Calculations on the (110) face of tetragonal MgZnO2 [P4/mmm] (t_film = 6.4 Å) with GGA-PBE (remark: doubtful: it includes the strain energy of another functional's geometry) yield an E_surf of 0.64 J/m^2.
Calculations on the (010) face of orthorhombic HfPtGe2 [Pmn2_1] (t_film = 11.7 Å) with PET-OMAD-S (machine-learned potential) yield an E_surf of 1.33 J/m^2.
With GGA-PBE, we obtain for the (001) face of tetragonal NaGdO2 [I4_1/amd] (t_film = 8.0 Å) an E_surf of 0.64 J/m^2.
Calculations on the (100) face of tetragonal Ni3Cu [I4/mmm] (t_film = 3.5 Å) with MEAM (force field) yield an E_surf of 1.73 J/m^2.
With SevenNet-l3i5 (machine-learned potential), we obtain for the (110) face of δ′-Ti2N (t_film = 5.9 Å) an E_surf of 1.97 J/m^2.
Calculations on the (100) face of orthorhombic TiNiSi (t_film = 6.2 Å) with LDA (remark: doubtful: it includes the strain energy of another functional's geometry) yield an E_surf of 2.99 J/m^2.
Calculations on the (11-20) face of trigonal MgBeO2 [P3m1] (t_film = 10.5 Å) with GGA-PBE (remark: doubtful: it includes the strain energy of another functional's geometry) yield an E_surf of 0.51 J/m^2.
With rigid-ion Morse (force field), we obtain for the (100) face of tetragonal Sr2ZrTiO6 [I4/m] (t_film = 11.2 Å) an E_surf of 1.73 J/m^2.
Calculations on the (010) face of monoclinic CaV2O6 [C2/m] (t_film = 5.5 Å) with PET-MAD-S 1.6 (machine-learned potential) yield an E_surf of 0.41 J/m^2.
With MACE-MPA-0+D3(BJ) (machine-learned potential), we obtain for the (100) surface of gamma-P3N5 [Imm2] (6.5 Å film) an E_surf of 2.91 J/m^2.
With MACE-MPA-0 (machine-learned potential), we obtain for the (001) face of cubic Ti2C (t_film = 4.3 Å) an E_surf of 2.05 J/m^2.
Calculations on the (001) face of tetragonal CdO [P4_2/mnm] (t_film = 7.2 Å) with GGA-PBEsol yield an E_surf of 0.96 J/m^2. Experimentally, CdO (Fm-3m) has a mean surface energy of 0.5 J/m² (rough surface enthalpy from heat of dissolution of powder, heat of solution calorimetry).
Calculations on the (100) face of orthorhombic Ag3Sn [Pmmn] (t_film = 7.1 Å) with r²SCAN+D3(BJ) (remark: doubtful: it includes the strain energy of another functional's geometry) yield an E_surf of 0.95 J/m^2.
Calculations on the (0001) face of hcp Li [P6_3/mmc] (t_film = 15.0 Å) with LDA (remark: doubtful: it includes the strain energy of another functional's geometry) yield an E_surf of 0.53 J/m^2.
With MACE-MPA-0 (machine-learned potential), we obtain for the (11-20) face of rhombohedral ScGaN2 [R-3m] (t_film = 9.3 Å) an E_surf of 1.84 J/m^2.
With r²SCAN, we obtain for the (10-10) face of trigonal Be2GaTi3 [P-3m1] (t_film = 14.6 Å) (remark: doubtful: it includes the strain energy of another functional's geometry) an E_surf of 2.16 J/m^2.